clean Ir(111), ordered monolayer of the sulfonic acid C4H10O3S (R-SO3H → RSO3* + ½ H2, R = butyl), 5.24 molecules per nm², 1 per cell / optB88-vdW on rev-vdW-DF2 geometries (remark: not checked against measurements; noisy by about 0.05 eV) / work function of the uncoated surface: 5.77 eV